Computed values

* VAu4 [I4/mmm], -1.5% biaxial strain in the (001) plane: DFT-r2SCAN calculated bandgap 0.00 eV